[DFT-LDA] Al₃GaN₄ (Cc, monoclinic): hole eff. mass (directional harmonic avg.) = 0.597 mₑ
[DFT (PBEsol)] MoHfCdO₆ (P312, trigonal): hole eff. mass (directional harmonic avg.) = 1.167 mₑ
[DFT-LDA] AlGa₅N₆ (R3, rhombohedral), (0001) plane strained biaxially by -1.6%: hole eff. mass (directional harmonic avg.) = 0.518 mₑ
[revPBE] InGaAl2O6 (R3): hole eff. mass (directional harmonic avg.) = 1.838 mₑ
[DFT (PBEsol)] CdZrO3 (R3c), +1% biaxial strain in the (10-10) plane: hole eff. mass (directional harmonic avg.) = 2.236 mₑ, elastic strain energy = 1.826 meV per atom, ⟨σ∥⟩ (tension positive) = 2.401 GPa
[DFT-LDA] wurtzite AlSb (P6₃mc, hexagonal): hole eff. mass (directional harmonic avg.) = 0.227 mₑ; vs measured: AlSb (F-43m): hole mass 0.4 m_e
[vdW-DF-cx] SnGe₂SiO₈ (Cmm2, orthorhombic), (001) plane strained biaxially by +2%: hole eff. mass (directional harmonic avg.) = 1.490 mₑ
[DFT (PBE)] Zn3SSeTe (P3m1): hole eff. mass (directional harmonic avg.) = 0.244 mₑ